## YKTe$_2$ [R3m]
r²SCAN results
atomic volume: 36 Å³/atom

## Au$_2$Ag$_4$NaRbS$_4$ [C2/m]
HSE12 results
atomic volume: 29 Å³/atom

## MgCd$_4$Se$_2$Te$_3$ [Imm2]
r2SCAN0 results
atomic volume: 32 Å³/atom

## Al$_7$AgLa$_2$ [P4mm]
vdW-DF-C09 results
atomic volume: 21 Å³/atom